r2SCAN run on ordered Hg0.25Zn0.75Te in #6, Bi_Te defect (site 1 of 4), 1 out of 16 finished: calculated largest spacing between adjacent energy levels near the Fermi level = 0.875 eV, calculated HOMO-LUMO energy gap ΔEHL = 0.000 eV
PBEsol run on double perovskite Ca2CoTeO6 (remark: doubtful) finished: calculated largest spacing between adjacent energy levels near the Fermi level = 0.400 eV
mBEEF run on 2H-YCuO2 in #194, Pb_Cu defect, 1 out of 8 finished: calculated largest spacing between adjacent energy levels near the Fermi level = 0.828 eV, calculated HOMO-LUMO energy gap ΔEHL = 0.000 eV; vs lab value: undoped YCuO2 (phase not stated): optical gap = 3.5 eV
HSE06 run on SnWO5 in #5, Bi_Sn defect, 1 out of 4 (remark: doubtful: a hybrid seldom loses a moment, so this one has probably kept a false state from its start) finished: calculated largest spacing between adjacent energy levels near the Fermi level = 1.464 eV, calculated HOMO-LUMO energy gap ΔEHL = 0.000 eV, total spin moment per cell = 0.000 μB, highest spin moment of any atom = 0.000 μB
PBEsol run on Mg2CrAl3S8 in R-3m finished: calculated largest spacing between adjacent energy levels near the Fermi level = 1.379 eV, calculated HOMO-LUMO energy gap ΔEHL = 1.379 eV
HSE06 run on HfV2MoO10 in Pmn21, Zr substituting for Hf, 1 in 4 finished: calculated largest spacing between adjacent energy levels near the Fermi level = 3.484 eV, calculated HOMO-LUMO energy gap ΔEHL = 3.484 eV
evGW0@r2SCAN run on Ga7P6As in #8, neutral As_P defect (site 6 of 6), 28 atoms per supercell finished: calculated largest spacing between adjacent energy levels near the Fermi level = 1.956 eV, calculated HOMO-LUMO energy gap ΔEHL = 1.956 eV
r2SCAN run on BiAlO3 in #99, Hg_Al defect, 1 out of 8 (remark: doubtful: the moment doesn't fit the electron count, so bands are partly filled on this k-mesh) finished: calculated largest spacing between adjacent energy levels near the Fermi level = 2.245 eV, calculated HOMO-LUMO energy gap ΔEHL = 0.000 eV
PBEsol run on calcite-type FeBO3 in R-3c (remark: doubtful) finished: calculated largest spacing between adjacent energy levels near the Fermi level = 0.619 eV, calculated HOMO-LUMO energy gap ΔEHL = 0.619 eV
r2SCAN+D3(BJ) run on La2Se2HF in P-6m2, neutral La interstitial, 24-atom cell finished: calculated largest spacing between adjacent energy levels near the Fermi level = 2.336 eV, calculated HOMO-LUMO energy gap ΔEHL = 0.000 eV
r2SCAN0 run on Fr5AuBr4 in #69 finished: calculated largest spacing between adjacent energy levels near the Fermi level = 3.888 eV, calculated HOMO-LUMO energy gap ΔEHL = 3.888 eV
DD-RSH-CAM run on sodalite-type zinc oxide finished: calculated largest spacing between adjacent energy levels near the Fermi level = 4.055 eV, calculated HOMO-LUMO energy gap ΔEHL = 4.055 eV; vs lab value: ZnO (hexagonal): band gap = 3.3 eV (4 K, direct)
HSE06 run on Li4CuNBr2 in Immm, S substituting for Br, 1 in 10 finished: calculated largest spacing between adjacent energy levels near the Fermi level = 2.302 eV, calculated HOMO-LUMO energy gap ΔEHL = 0.000 eV, total spin moment per cell = 1 μB, highest spin moment of any atom = 0.123 μB
DD-PBE0+SOC run on LaY2Lu3O9 in #8, neutral Lu_Y defect (site 1 of 2), 30 atoms per supercell finished: calculated largest spacing between adjacent energy levels near the Fermi level = 5.915 eV, calculated HOMO-LUMO energy gap ΔEHL = 5.915 eV
LDA run on ordered GaSe0.5S0.5 in #160, Cl_Se defect, 1 out of 7 finished: calculated largest spacing between adjacent energy levels near the Fermi level = 1.125 eV, calculated HOMO-LUMO energy gap ΔEHL = 0.000 eV
PBEsol run on Zn3Ga2Ge3N8 in #81, As_N defect (next to 1 Ga, 2 Ge and 1 Zn), 1 out of 16 (remark: doubtful: the cell isn't fully relaxed) finished: calculated largest spacing between adjacent energy levels near the Fermi level = 0.575 eV, calculated HOMO-LUMO energy gap ΔEHL = 0.575 eV